Simulation summary

1L SnS₂/TaN(110) interface / r²SCAN+rVV10 (remark: the sheet didn't stay whole) / energy per unit area to separate the interface into unrelaxed slabs 6.885 J/m² / interface distance d 2.265 Å / work function Φ of the contact 4.484 eV / ΔE_vac on adding the sheet 0.525 eV
I4/mcm Ta₂Si(101)/Pnma GeSe(100) interface / r²SCAN+rVV10 / shortest interfacial contact distance 2.45 Å / dipole potential step across the interface -0.13 eV